First-principles data

At the ωB97M-V//ωB97X-D3(BJ) level, the gas-phase dissociation LaCp2Br⁺ → LaCp2 + Br⁺ (remark: not checked against measurements) shows a 0 K dissociation energy of 8.46 eV.

According to ωB97M-V//ωB97X-D3(BJ), the gas-phase dissociation GaCl2(iPr-amd)⁺ → GaCl(iPr-amd) + Cl⁺ (iPr-amd: N,N'-diisopropylacetamidinato) (remark: not checked against measurements) has a 0 K dissociation energy of 9.56 eV.